We ran r²SCAN on Ni substituting for Ag (Ni$_{\mathrm{Ag}}$) in phi-AgIn$_2$ [I4/mcm] (substituted fraction x = 1/8) and found that its energy of substitution is -0.14 eV. We ran AM05 on As substituting for P in AgZrPO5 [C2/c] (1 in 4) (remark: doubtful: it includes the strain energy of another functional's geometry) and found that its energy of substitution is 3.99 eV. When Nb substituting for Sc in delafossite ScCuO2 [R-3m] (1 in 7) is calculated with r²SCAN, the energy of substitution is 4.38 eV. When Ga substituting for Zn (14-fold site) in Y4FeZn3 [P4/mmm] (1 in 12) is calculated with SevenNet-0 (machine-learned potential), the energy of substitution is -0.83 eV. We ran HSE on Sb substituting for Pb (Sb$_{\mathrm{Pb}}$) (site 1 of 2) in MgPb$_4$S$_5$ [C2/m] (substituted fraction x = 1/12) and found that its energy of substitution is 1.70 eV. We ran MS-B86bl on Ir substituting for Si (site 2 of 2) in coesite (SiO2) [C2/c] (1 in 8) (remark: doubtful: it includes the strain energy of another functional's geometry) and found that its energy of substitution is 10.45 eV. When Pt substituting for Au in Hf3Co2Au3 [P-62m] (1 in 9) is calculated with SOGGA (remark: doubtful: it includes the strain energy of another functional's geometry), the energy of substitution is -0.81 eV. When Rh substituting for Zn (Rh$_{\mathrm{Zn}}$) in spinel ZnGa$_2$O$_4$ (substituted fraction x = 1/4) is calculated with AM05 (remark: doubtful: it includes the strain energy of another functional's geometry), the energy of substitution is 4.72 eV. When Ge substituting for Sb (Ge$_{\mathrm{Sb}}$) (site 6 of 6) in InAl$_5$Sb$_6$ [Pm] (substituted fraction x = 1/12) is calculated with DFT-LDA, the energy of substitution is 0.93 eV. When Ge substituting for C (Ge$_{\mathrm{C}}$) (next to 3 Si and 1 Ti) in NbTi$_2$SiC$_4$ [P3m1] (substituted fraction x = 1/16) is calculated with HSE (remark: doubtful: it includes the strain energy of another functional's geometry), the energy of substitution is 1.59 eV. We ran GAM on Au substituting for Pt (Au$_{\mathrm{Pt}}$) (site 1 of 3) in monoclinic Pt$_3$Si (substituted fraction x = 1/24) (remark: doubtful: it includes the strain energy of another functional's geometry) and found that its energy of substitution is 1.14 eV. We ran PET-OMAD-S (machine-learned potential) on W substituting for Ta (W$_{\mathrm{Ta}}$) in HfTaC$_2$ [R$\bar{3}$m] (substituted fraction x = 1/7) and found that its energy of substitution is 1.64 eV. We ran DFT-LDA on Co substituting for Mn in Nb6MnAl [Pm-3] (1 in 4) (remark: doubtful: it includes the strain energy of another functional's geometry) and found that its energy of substitution is -0.24 eV. When Pb substituting for Ru (Pb$_{\mathrm{Ru}}$) in B2 RuAl (substituted fraction x = 1/16) is calculated with r2SCAN+rVV10, the energy of substitution is 2.15 eV. When Cl substituting for N (Cl$_{\mathrm{N}}$) (4-fold site) in SrHf$_2$N$_3$ [C2/m] (substituted fraction x = 1/15) is calculated with r²SCAN (remark: doubtful), the energy of substitution is 3.12 eV. When Sb substituting for W in WAl5 [P6322] (1 in 8) is calculated with r2SCAN+SOC, the energy of substitution is 4.22 eV.